Simulation summary

DFT-r2SCAN predicts that the (170) surface of Mg3Ir2P2 (Cmcm) has a work function of 3.65 eV.

DFT-r2SCAN gives monoclinic LiBeB (P21/m) an intrinsic (phonon-limited) resistivity along the easy transport direction at 300 K of 11.04 μΩ-cm.

DFT-HSE06 predicts that orthorhombic BaCuScS3 (Cmcm) has an ω_max(Γ) in HSE06 without LO-TO splitting of 317 cm^-1, a HSE06 Raman efficiency of the most intense line between 150 and 450 cm⁻¹ of 65.0 10⁻⁹ per cm and steradian, a HSE06 Raman efficiency summed over all non-longitudinal modes between 150 and 450 cm⁻¹ of 232.7 10⁻⁹ per cm and steradian and an area of the most intense Raman band in the 150–450 cm⁻¹ range as a percentage of the full-spectrum area (HSE06) of 11 %.

DFT-r2SCAN gives BaSrHfNbO6 (F-43m) an rms electron velocity at the Fermi level of 4.22 10⁵ m/s, an ωp,a of 2.85 eV, a plasma frequency along the b axis of 2.85 eV and a Drude plasma frequency for E ∥ c of 2.85 eV.

G₀W₀@r²SCAN (with r²SCAN's spin-orbit coupling added) predicts that chalcopyrite BeSnAs2 has a calculated min. direct gap (G0W0, incl. SOC) of 1.61 eV and a calculated G0W0+SOC direct–fundamental gap difference of 0.21 eV.

DFT-r2SCAN gives hexagonal Sc6As5Te (P63/mmc) a magnetization M of 0.00 Bohr magnetons per atom.

Boltzmann equation in the hybrid HSE06 predicts that tetragonal SrSmAlO4 (I4mm) (temperature: 300) has a HSE06-BTE ⟨κl⟩ at 300 K of 5.84 W/m·K, a κL along the lowest-κ direction at 300 K (HSE06, BTE) of 4.72 W/m·K, a ratio of κL along the most conductive direction to that along the least conductive at 300 K (Boltzmann transport, HSE06) of 1.36, a mean relative phonon linewidth at 300 K (BTE, HSE06) of 4.28 % and a κC/(κP + κC) at 300 K (phonon BTE, HSE06) of 7.88 %.

DFT-r2SCAN gives monoclinic SrLaMnSbO6(0 1 1) surface (Pc) (remark: may be polar) a surface formation energy of 1.26 J/m2.